{"compound": "RbFe(CO₃)₂", "space_group": "R3, rhombohedral", "system": "(011̄8) surface plane", "method": "r2SCAN+U+rVV10", "remark": "may be polar", "E_surf [J/m²]": 0.6}